According to PET-MAD-S 1.6 (machine-learned potential), InAlSbAs (P3m1) has a ΔH_f of -0.3 eV/atom.

According to MS2, KLaZrTiO₆ (I-4) has a ΔH_f of -3.3 eV/atom.

According to PBE, TaWN₂ (Pmn2₁) (remark: doubtful: it includes the strain energy of another functional's geometry) has a ΔH_f of -0.4 eV/atom.

At the PET-MAD-S 1.6 (machine-learned potential) level, Nb2C (Pnma) shows a ΔH_f of -0.6 eV/atom. As measured, Nb2C (phase not stated) has a formation enthalpy of -0.656 eV/atom (298 K).

At the optB86b-vdW level, Nb2Br5Cl3 (Cm) (remark: doubtful: it includes the strain energy of another functional's geometry) shows a ΔH_f of -1.3 eV/atom.

At the vdW-DF-C09 level, an ultrathin sheet of α-PbO (layer count 1) shows a ΔH_f of -1.1 eV/atom.

According to PBE, Pt₂Ga₃ (P-3m1) (remark: doubtful: it includes the strain energy of another functional's geometry) has a ΔH_f of -0.5 eV/atom.

At the PBEsol level, Hf₃MoW₂C₃N₃ (P31m) shows a ΔH_f of -0.7 eV/atom.

At the MACE-MPA-0 (machine-learned potential) level, VMn₇CN (P4/mmm) shows a ΔH_f of -0.2 eV/atom.

According to MACE-MPA-0+D3(BJ) (machine-learned potential), a sheet of WMo2S6 (Cm) (1 layer) has a ΔH_f of -0.9 eV/atom.

According to TPSS, a sheet of GaTe (remark: doubtful: it includes the strain energy of another functional's geometry) has a ΔH_f of -0.4 eV/atom.

At the WC level, SrInSn (P6₃/mmc) (remark: doubtful: it includes the strain energy of another functional's geometry) shows a ΔH_f of -0.6 eV/atom.

At the SCAN level, GaTeCl (Pnnm) (remark: doubtful: it includes the strain energy of another functional's geometry) shows a ΔH_f of -0.8 eV/atom.

At the PBEsol level, monoclinic KH2N (P21/m) (remark: doubtful: it includes the strain energy of another functional's geometry) shows a ΔH_f of -0.4 eV/atom. Measurements on it find a formation enthalpy of -128.9 kJ/mol (single crystal, 298 K).

According to r²SCAN+rVV10, In₂Ga₃AlSb₅As (Cm) (remark: doubtful: it includes the strain energy of another functional's geometry) has a ΔH_f of -0.2 eV/atom.

According to PBEsol, HfTiC2 (R-3m) has a ΔH_f of -0.9 eV/atom.